Simulation summary

Compound  Space group  Case  Functional  Remark  Mean phonon-defect scattering rate at 2 THz (mass perturbation only) [ns⁻¹]  Mean phonon-defect scattering rate at 3 THz (mass perturbation only) [ns⁻¹]  Mean phonon-defect scattering rate at 4 THz (mass perturbation only) [ns⁻¹]  Mean phonon-defect scattering rate at 6 THz (mass perturbation only) [ns⁻¹]  Mean phonon-defect scattering rate at 8 THz (mass perturbation only) [ns⁻¹]  Mean phonon-defect scattering rate at 12 THz (mass perturbation only) [ns⁻¹]
4H-SiC  P63mc  Sc on C's site, 4H polytype, hexagonal (h) C site, charge +3, 2 unpaired electrons, Sc relaxed off the site, like an interstitial beside a vacancy, no free-carrier scattering, 1e20 defects/cm³  HSE06 (partly with r²SCAN force constants) + T-matrix and Boltzmann transport  the same calculation in r2SCAN missed its lab check on dopants that give free carriers; leaves out scattering by the defect's spin or reorientation; from a small supercell, whose images affect the defect strongly  0.10  0.59  2.3  22  92  35